{"formula": "HgSnSiO", "sg": "R3m", "xc": "DFT (r2SCAN)", "formation energy per atom [eV/atom]": -0.16}
{"formula": "rhombohedral ScBi₂SbS₆", "sg": "R3m", "xc": "PET-OMAD-S+D3(BJ) (machine-learned potential)", "B_0 [GPa]": 46}
{"formula": "hexagonal HfSiC₂", "sg": "P6₃mc", "xc": "SevenNet-0 (machine-learned potential)", "B_0 [GPa]": 193}
{"formula": "monoclinic ordered Hf₀.₂₅Ti₀.₇₅O₂", "sg": "P2", "xc": "optB88-vdW", "harmonic mean of the directional hole effective masses [mₑ]": 2.047}
{"formula": "rhombohedral NaYF₄", "sg": "R3̄m", "case": "uniaxially strained by +1% along [0001]", "xc": "DFT (PBE)", "volume per atom [Å³ per atom]": 14.4}
{"formula": "rhombohedral ordered Ga₀.₅Al₀.₅N", "sg": "R3m", "case": "(112̄0)-plane biaxial strain: +3%", "xc": "DFT (LDA)", "volume per atom [Å³ per atom]": 11.2}
{"formula": "hexagonal CdS", "sg": "P6₃mc", "case": "(101̄0)-plane biaxial strain: +0.5%", "xc": "DFT (PBEsol)", "calculated energy gap [eV]": 0.99, "measured": "unstrained CdS (cubic, F-43m): band gap 2.5 eV (298 K)"}
{"formula": "orthorhombic Li₂HSeCl", "sg": "Imma", "xc": "DFT (PBEsol)", "static k value": 5.3}